Simulation summary

Ni<sub>4</sub>PdPtFe<sub>2</sub> [P4/mmm, no. 123] by LDA -> net magnetic moment 1.15 μB per atom
PdSiSe<sub>3</sub> [C2/m, no. 12], uniaxial strain ∥ [100]: -2% by HSE06 -> computed band gap 1.81 eV
Mn2Fe5In [I4/mmm], on the lattice of Mn2Fe5Al by MACE-MPA-0 (machine-learned potential) -> shear modulus (Hill average) 65.29 GPa, Young's modulus (Hill average) 177.1 GPa, elastic constant C11 337.2 GPa, elastic constant C12 65.54 GPa, elastic constant C13 209.6 GPa, elastic constant C33 249.9 GPa
AuFe<sub>2</sub>Ta<sub>3</sub> [P4/mmm, no. 123], with the lattice vectors of Zr<sub>3</sub>Fe<sub>2</sub>Au by HSE06 (remark: doubtful: the cell isn't fully relaxed) -> computed band gap 0.00 eV
1T-SiTe<sub>2</sub>, uniaxial strain ∥ [1-100]: +2.4% by HSE06+D3(BJ) -> volume 25.6 Å³ per atom
Mg<sub>2</sub>Pb<sub>3</sub>GeSn<sub>2</sub>S<sub>8</sub> [C2/m, no. 12] by PET-MAD-S 1.6 (machine-learned potential) -> bulk modulus 60 GPa
ZnCdMg<sub>2</sub>S<sub>4</sub> [Cm, no. 8], Cm ordering by r2SCAN -> mean electron effective mass 0.22 electron masses
Au<sub>6</sub>PdCoMn [Cm, no. 8] by r2SCAN -> net magnetic moment 0.74 μB per atom
Ga<sub>2</sub>InRh<sub>2</sub>La<sub>3</sub> [Amm2, no. 38] by r2SCAN -> density of states within about 0.2 eV of the Fermi level 0.796 states/eV per atom
RuMoNb<sub>2</sub> [P4/mmm, no. 123], with the lattice vectors of Nb<sub>2</sub>MoCo by PBEsol -> density of states within about 0.2 eV of the Fermi level 0.491 states/eV per atom
NbIr2Al3 [P4/mmm] by LDA -> computed band gap 0.00 eV
NbW<sub>2</sub>S<sub>2</sub>Se<sub>2</sub>Te<sub>2</sub> [P3m1, no. 156] by r2SCAN+D3(BJ) -> volume 21.9 Å³ per atom
Y2RePt3Si4 [P-4m2] by v2-sregTM -> density of states within about 0.2 eV of the Fermi level 0.362 states/eV per atom
RhV<sub>7</sub> [I4/mmm, no. 139], -3% isotropic strain within the (001) plane by MACE-MPA-0 (machine-learned potential) -> volume 13.1 Å³ per atom
Ti<sub>3</sub>TaSi<sub>4</sub>C<sub>8</sub> [R3m, no. 160], pressure: 4 GPa by r2SCAN -> lattice constant a 3.167 Å, lattice constant c 64.23 Å, density 4.758 g/cm³, mean distance to the nearest neighbour 1.925 Å, shortest distance from Si to its first shell of neighbours 1.883 Å, longest distance from Si to its first shell of neighbours 1.925 Å
CrRu8 [I4/mmm] by PBEsol -> formation energy 0.12 eV per atom